Calculated properties

According to LDA, TiNbO4 (space group Imm2, orthorhombic) has an electronic density of states near the Fermi level (within about 0.2 eV) of 0.598 states/eV per atom. According to LDA, a (100) slab of Sb2Te3 (space group Immm, orthorhombic) (4.3 Å thick layer) (remark: doubtful) has an electronic density of states near the Fermi level (within about 0.2 eV) of 0.495 states/eV per atom. At the r2SCAN level, a (0001) slab of rhombohedral LaOF (6.7 Å thick layer) shows an electron affinity χ of 1.1 eV. According to WC, a (11-20) slab of PtAu (space group P-6m2, hexagonal) (5.6 Å thick layer) (remark: doubtful) has an electronic density of states near the Fermi level (within about 0.2 eV) of 0.892 states/eV per atom. At the r2SCAN level, Hf6CN5 (space group C2/m, monoclinic) shows an electronic density of states near the Fermi level (within about 0.4 eV) of 0.255 states/eV per atom. According to LDA, a (010) slab of ordered Ga0.5Al0.5As (space group Cm, monoclinic) (4.0 Å thick layer) has an ionization energy of 5.7 eV. At the PBE level, the (11-20) surface of Ga2SbBi (space group R3m) (6.7 Å film) shows an average nearest-neighbor distance of 2.716 Å, a slab thickness d between the centres of the outermost atoms of 5.103 Å and a shortest interatomic distance of 2.684 Å. According to HSE06@PBE, a (110) slab of ordered Rb0.5K0.5Cl (space group P4/mmm, tetragonal) (9.8 Å thick layer) has a calculated band gap of 6.0 eV. According to PBEsol, a neutral interstitial fluorine atom (F_{i}) in ordered Mg0.5Hg0.5Se0.5Te0.5 (space group R3m, rhombohedral) (28-atom cell, μ_i = μ_i(pure element)) has an E_form of -3.4 eV. At the HSE06@PBE level, a (0001) slab of β-Ge3N4 (space group P6_3/m, hexagonal) (7.8 Å thick layer) shows a calculated band gap of 1.8 eV. According to PBEsol, ordered Al0.75Ga0.25P (space group Cm, monoclinic) has a lattice parameter a of 14.32 Å, a b-axis lattice constant of 3.857 Å, a lattice constant c of 6.673 Å, a theoretical density of 2.796 g/cm³, an average nearest-neighbor distance of 2.362 Å and an interaxial angle β in the conventional cell of 117.8 degrees. According to AM05, an oxygen-on-nitrogen substitution (ON) in willemite-II Si3N4 (1/16 substitution) has a calculated largest spacing between adjacent energy levels near the Fermi level of 3.700 eV and a calculated gap between the highest occupied and lowest unoccupied levels of 0.000 eV. When undoped Si3N4 (amorphous) is measured, the band gap is 5.0 eV (approximate value). At the PBEsol level, a (0001) slab of GaAlO3 (space group R-3, rhombohedral) (4.4 Å thick layer) shows an ionization energy of 5.9 eV. According to PET-MAD-S 1.6 (machine-learned potential), the (110) surface of Li2AuGa (space group F-43m) (4.4 Å film) has an E_surf of 0.8 J m-2. According to r2SCAN, RbAgIn2Br8 (space group P-1, triclinic) has an average nearest-neighbor distance around Ag (CN = 6) of 3.108 Å. According to PBEsol, a carbon-on-nitrogen substitution (CN) in Cu4SnN4 (space group P-43m, cubic) (25% C doping) has an electronic density of states near the Fermi level (within about 0.4 eV) of 0.611 states/eV per atom.